Q: What does r²SCAN give for Ca substituting for Al at the (10-14) twin boundary in corundum Al2O3 (most stable site, charge -1, one solute atom per 0.67 nm²) (remark: no finite-size charge correction; the two grains differ in potential)?
A: The smallest Ca-O spacing around the Ca solute is 2.16 Å, the smallest Ca-Al spacing around the Ca solute is 2.81 Å, the Bader charge of the Ca solute is 1.54 e and the calcium solute atomic volume from Voronoi analysis is 10.9 Å^3.